Crystal; Symmetry; Method; Energy separation ΔE to the next valence band [eV]
RbAg2Hg2F7; Immm; r²SCAN; 0.00
Cs2Pd3Se4; Fmmm; r²SCAN+rVV10; 0.21